Task: estimate the r2SCAN ΔSCF on r2SCAN+rVV10 geometries result for a surface C atom (bonded to 2 H, and to 2 O of the adsorbate; 0.7 Å below the adsorbate-free surface's top heavy atom) beside reacted O3 (split into CH3O (with CH3 from the slab, with no bond to the surface) and O2 (on C and Si)) on amorphous SiO2 surface with Si-CH3 species at an areal density of 4.1 nm⁻² (0.69 nm⁻² coverage) (remark: its lab check passed, but had no case like this; one small patch, and a learned potential made the glass; other products may be lower).
Answer: C 1s core ionization energy (relative to the vacuum level of the surface with no adsorbate, calibrated using one experimental peak) 292.85 eV

Task: estimate the PBEsol ΔSCF on r2SCAN+rVV10 geometries result for a C atom (in C5HF6O2; bonded to O and 2 C; one of 2 alike) of reacted hexafluoroacetylacetone (enol) (split into C5HF6O2 (on Hf) and H (on O)) on OH-terminated m-HfO2(-111) (terminal OH: 2.3 nm⁻², bridging OH: 2.3 nm⁻²) (0.76 nm⁻² coverage) (remark: its lab check passed, but had no case like this; other products may be lower; less sure, as electrons probably drifted into a level that the hole pulls down).
Answer: C 1s core ionization energy (relative to the vacuum level of the surface with no adsorbate, calibrated using one experimental peak) 292.67 eV

Q: What does HSE06 ΔSCF on r2SCAN+rVV10 geometries give for a C atom (bonded to 3 H and C) of intact adsorbed EtSH on bare alpha-Al2O3 (0001) (0.73 nm⁻² coverage) (remark: its lab check passed, but had no case like this)?
A: The C 1s core ionization energy (relative to the vacuum level of the surface with no adsorbate, calibrated using one experimental peak) is 290.57 eV.

Q: What does HSE06 ΔSCF on r2SCAN+rVV10 geometries give for a C atom (in CH3; bonded to 3 H, and to Si of the surface) of reacted ZnMe2 (split into CH3Zn (on Si) and CH3 (on Si)) on Si(100)-(2×1), with one H on each dimer atom (coverage 0.85 per nm²) (remark: its lab check passed, but had no case like this; other products may be lower)?
A: The C 1s core ionization energy (relative to the vacuum level of the surface with no adsorbate, calibrated using one experimental peak) is 289.03 eV.

Q: What does PBEsol ΔSCF on r2SCAN+rVV10 geometries give for a C atom (in C2H5; bonded to 2 H and C, and to 2 Ru of the surface) of the adsorbed product of the step ZnEt2 → ZnEt* + Et* on Ru(0001) surface with a 1/4 ML p(2×2) oxygen adlayer in hcp hollow sites (0.99 nm⁻² coverage) (remark: its lab check passed, but had no case like this; the product may have lower forms)?
A: The C 1s XPS peak position on a Fermi-referenced binding-energy scale calibrated with one measured line is 283.95 eV.

Task: estimate the r2SCAN ΔSCF on r2SCAN+rVV10 geometries result for a C atom (bonded to 3 H and C; one of 2 alike) of intact adsorbed acetone on clean (111) surface of copper (1.14 nm⁻² coverage).
Answer: C 1s XPS peak position on a Fermi-referenced binding-energy scale calibrated with one measured line 285.25 eV

Q: What does r2SCAN ΔSCF on r2SCAN+rVV10 geometries give for a C atom (in C5HF6O2; bonded to 3 F and C; one of 2 alike) of reacted hexafluoroacetylacetone (enol) (split into C5HF6O2 (on Mo) and H (on O)) on O-covered Mo(110) (0.50 ML, threefold sites, 2×1) (0.89 nm⁻² coverage) (remark: its lab check passed, but had no case like this; other products may be lower)?
A: The C 1s XPS peak position on a Fermi-referenced binding-energy scale calibrated with one measured line is 291.19 eV.

Task: estimate the HSE06 ΔSCF on r2SCAN+rVV10 geometries result for a C atom (bonded to 3 H and C; one of 4 alike) of intact adsorbed Si(OEt)4 on amorphous InGaZnO4 bearing 6.9 OH groups per square nanometer (0.86 nm⁻² coverage) (remark: its lab check passed, but had no case like this; one small patch, and a learned potential made the glass; the surface is metastable, as it has a lower form; partly dissociated, with a bond stretched by over 18%; a bond of the surface opens).
Answer: C 1s core ionization energy (relative to the vacuum level of the surface with no adsorbate, calibrated using one experimental peak) 289.49 eV